Calculated properties

DFT (r2SCAN) gives NiIr2Ga3 [No. 164] an average volume of nickel atoms by Bader partitioning of 11.6 Å^3, an average volume of iridium atoms by Bader partitioning of 18.6 Å^3 and an average volume of gallium atoms by Bader partitioning of 10.5 Å^3.